Computed values

Ca3Y (space group P4/nmm, no. 129) by optB88-vdW (remark: doubtful: it includes the strain energy of another functional's geometry) -> E_f 0.0 eV/atom
Mg5CuNi2O8 (space group P4/mmm) by MACE-MPA-0 (machine-learned potential) (remark: without LO-TO splitting) -> top zone-centre optical mode 476 cm^-1
ordered Ga0.5Al0.375In0.125As0.75Sb0.25 (space group Cm, no. 8) by HSE12 -> calculated minimum direct band gap 1.204 eV
cubic perovskite potassium manganese chloride, biaxially strained by -1% in the (111) plane by PBEsol+U -> largest on-site spin moment 4.548 Bohr magnetons, strain energy Es 0.888 meV per atom, mean biaxial stress (tension positive) -0.571 GPa [measured: unstrained KMnCl3 (α, Pnma): ordered moment 4.6 μB (for Mn)]
In6WO12 (space group R-3), +1.2% uniaxial strain along [0001] by r²SCAN -> strain energy Es 1.002 meV per atom, axial stress under uniaxial loading (tensile positive) 2.367 GPa
BaGdS2 (space group R-3m, no. 166) by SCAN+rVV10 -> net magnetic moment μ 1.8 μB per atom
WCo4Cu (space group F-43m, no. 216) by DFT-LDA (remark: doubtful: it includes the strain energy of another functional's geometry) -> E_f 0.0 eV/atom
iron monosilicide (FeSi) (space group P2_1/c, no. 14), uniaxially strained by +1.6% along [100] by r2SCAN+rVV10 -> net magnetic moment μ 0.5 μB per atom [measured: unstrained FeSi (phase not stated): saturation moment per atom 0.1 μB (5 K, disordered alloy, per Fe atom, magnetisation measurements)]
CoNiAs (space group P4/nmm) by PBEsol+DMFT -> largest local d moment surviving at long times in the paramagnet 0.088 Bohr magnetons, maximum equal-time d-shell moment 1.392 Bohr magnetons, effective mass enhancement 1.442
KTlC2O6 (space group R-3, no. 148) by GGA-PBEsol -> E_f -1.4 eV/atom
Sr5BiPO2 (space group Cm, no. 8) by r²SCAN -> theoretical density 4.691 g/cm^3, length of lattice vector a 15.70 angstrom, cell parameter along the b axis 4.861 angstrom, c-axis length 7.414 angstrom, lattice angle β of the conventional cell 117.3 °
LaIr2In9 (space group P6/mmm, no. 191) by TM (remark: doubtful: it includes the strain energy of another functional's geometry) -> E_f -0.2 eV/atom
Zr8Co4SnSb3 (space group Cm) by HSE -> calculated band-gap energy 0.0 eV
LuGe3 (space group Cmcm, no. 63) by GAM (remark: doubtful: it relaxed to a cell whose proportions differ from the given one's by over 8%) -> mean atomic volume 20 Å³ per atom
KAlTe2 (space group P4_2/m, no. 84), biaxially strained by -3% in the (001) plane by r²SCAN -> electron effective mass m* 0.69 m_e
MgZn3Hf4N8 (space group C2) by revTPSS -> electron effective mass m* 0.63 m_e
ordered Sr0.25Ba0.75Au (space group P3m1, no. 156) by PET-OMAD-S (machine-learned potential) -> bulk modulus B 23 GPa
MnPt2Co3 (space group C2/m, no. 12), uniaxially strained by +1.5% along [010] by HSE (remark: doubtful: the cell isn't fully relaxed) -> net magnetic moment μ 1.9 μB per atom
TiNb4 (space group Fmmm, no. 69) by MACE-MPA-0 (machine-learned potential) -> E_f 0.0 eV/atom
Ti6IrPd (space group Pm-3) by r²SCAN -> length of lattice vector a 5.023 angstrom, theoretical density 7.675 g/cm^3, ⟨dNN⟩ 2.568 angstrom
YMn2O6 (space group P-31m, no. 162) by r²SCAN -> mean atomic volume 11 Å³ per atom
Zr4AlIn (space group Cm) by HSE (remark: doubtful: it includes the strain energy of another functional's geometry) -> energy relative to the P-6m2 ordering -4.900 meV per atom
Cd2TiO4 (space group P4_322, no. 95) by HSE -> calculated minimum direct band gap 3.389 eV
TiWAl6 (space group C2/m, no. 12) by GGA-PBEsol -> mean atomic volume 15 Å³ per atom
aluminum selenide (Al2Se3) (space group Pna2_1, no. 33), 6 GPa by r²SCAN (remark: doubtful) -> electron effective mass m* 0.38 m_e
Fe5Zn (space group Cmmm, no. 65) by GGA-PBEsol -> mean atomic volume 11 Å³ per atom
Ca2SrUO6 (space group R-3, no. 148) by GGA-PBEsol (remark: without LO-TO splitting) -> top zone-centre optical mode 708 cm^-1
CaCePd2As2 (space group Pmma), -2.4% uniaxial strain along [001], other dimensions held by GGA-PBEsol -> net magnetic moment μ 0.0 μB per atom
K2RbAsF6 (space group Fm-3m, no. 225) by GGA-PBEsol -> mean atomic volume 20 Å³ per atom
YGaCl6 (space group R-3, no. 148) by optB88-vdW (remark: doubtful: it includes the strain energy of another functional's geometry) -> E_f -1.9 eV/atom
Zr4HfSiN2 (space group P-6m2) by r2SCAN+rVV10 -> E_f -1.2 eV/atom
ordered MgSn0.5Si0.5As2 (space group I-4, no. 82), biaxially strained by +2% in the (100) plane by GGA-PBEsol -> directionally averaged hole effective mass (harmonic mean) 0.182 m_e, median of the energy distribution of optical transitions 3.419 eV, strain energy Es 4.376 meV per atom, mean biaxial stress (tension positive) 1.359 GPa